Simulation summary

| formula | space group | method | atomic volume [Å^3/atom] |
|---|---|---|---|
| Am3 K2 O6 | C2/m, #12 | r2SCAN | 19 |